First-principles data

cubic perovskite yttrium monoaluminate by DFT-HSE06 => ΔEf -3.34 eV/atom [lab value: YAlO3 (perovskite, Pnma): formation enthalpy = -1813.4 kJ/mol, or -3.7589 eV/atom (298 K)]